Calculated properties

Formula & Symmetry & Theory & Estimated energy of Eu²⁺'s 5d-4f emission [eV] \\
\hline
matlockite-type SrIF & - & an estimate of Eu²⁺'s light (r2SCAN+U ΔSCF and a learned potential's force constants, scaled to measurement) & 2.86 \\
monoclinic CaAlSiN$_3$ & Cc, #9 & an estimate of Eu²⁺'s light (r2SCAN+U ΔSCF and a learned potential's force constants, scaled to measurement) & 1.96 \\
orthorhombic cesium calcium thorium fluoride CsCaThF$_7$ & Amm2, #38 & an estimate of Eu²⁺'s light (r2SCAN+U ΔSCF and a learned potential's force constants, scaled to measurement) & 2.69 \\